1. amorphous indium zinc oxide with an atomic In:Zn ratio of 2:1, In atom (bonded to 6 O; 3.79 Å from the defect) at an O vacancy (charge 0; the missing O was bonded to 4 In; nearest metals In at 2.0 Å, In at 2.0 Å, In at 2.5 Å, In at 2.6 Å and In at 3.3 Å): HSE06 on r²SCAN geometries (remark: such values missed their lab check, which had only other elements; a learned potential made the glass; it may ionize in a larger cell; includes a lasting rearrangement of the glass) ¹¹⁵In C_Q 179 MHz
2. amorphous In-Zn oxide (In:Zn = 5:1), In atom (bonded to 4 O; 3.07 Å from the defect) at interstitial H (charge +1; as a hydroxyl; nearest metals In at 2.6 Å, In at 2.7 Å, In at 2.8 Å, In at 2.9 Å and In at 3.1 Å): r2SCAN (remark: such values missed their lab check, which had only other elements; a learned potential made the glass) ¹¹⁵In C_Q 197 MHz, asymmetry η_Q of the quadrupole coupling tensor 0.82
3. amorphous indium gallium oxide with an atomic In:Ga ratio of 2:1, In atom (bonded to 6 O at 2.17 to 2.45 Å), defect-free, melt-quenched sample 7: HSE06 on r²SCAN geometries (remark: such values missed their lab check, which had only other elements; a learned potential made the glass; the sign means little, as η is near 1) ¹¹⁵In C_Q 209 MHz
4. amorphous In-Ga-Zn-O (In:Ga:Zn = 4:1:1), In atom (bonded to 6 O; to 4 O without the defect; 3.11 Å from the defect) at interstitial H (charge -1; as a hydroxyl; nearest metals In at 2.6 Å, In at 2.6 Å, In at 2.7 Å, Ga at 3.1 Å and In at 3.1 Å): HSE06 on r²SCAN geometries (remark: such values missed their lab check, which had only other elements; a learned potential made the glass; metals trap two of the electrons, and in HSE06 such forms are almost never as stable as charge +1; includes a lasting rearrangement of the glass) ¹¹⁵In C_Q -275 MHz